formula  symmetry  system  functional  remark  Hf 4f initial-state CLS (binding-energy scale, perfect-crystal reference) of one atom at a distance of 2.8 Å from the defect centre [eV]  Hf 4f initial-state CLS (binding-energy scale, perfect-crystal reference) of one atom at a distance of 3.0 Å from the defect centre [eV]  Hf 4f initial-state CLS (binding-energy scale, perfect-crystal reference) of one atom at a distance of 3.7 Å from the defect centre [eV]
monoclinic hafnium oxide  P21/c  N at the O position neighboring Sn at the Hf position (N_O–Sn_Hf), defect charge +1, O site with CN = 3, host d(O–Hf) = 2.04–2.14 Å  r2SCAN  such values missed their lab check, which had only other elements; the frozen core may make Hf's shifts 10 to 20% too large  -0.07  0.19  0.35